Computed values

crystal, system, theory, remark, log10 of the zero-point-corrected forward rate per second (at 125 °C), log10 of the zero-point-corrected forward rate per second (at 400 °C)
oxygen vacancy near the interface of a HfO2/SiO2 bilayer on (001)-oriented Si0.75Ge0.25 strained to the lattice parameter of Si, "0.3 Å into the Si0.75Ge0.25 from interface 1, the upper (001) face of Si0.75Ge0.25 against SiO2, total charge +1, reaction: Si-H-Si → Si-Si + H on a nearby anion", r2SCAN + transition-state theory with a kT/h prefactor, one path at one site in one model; not checked against measurements, -15.0, -3.3